Simulation summary

Al₂GeNi₉ (P4/mmm, No. 123) was studied in DFT (PBEsol), where its density of states within about 0.4 eV of the Fermi energy equals 0.927 states/eV per atom, its spin polarization P close to the Fermi level equals -17.86 % and its maximum site-projected spin moment equals 0.218 Bohr magnetons.